DFT results

Ca$_{2}$SnO$_{4}$ (calcium orthostannate) [Pbam], arsenic on the oxygen site ($\mathrm{As_{O}}$) (4-fold site), 1/16 substitution / SOGGA11 / net spin moment of the cell 1 μB / largest spin moment on one atom 0.294 μB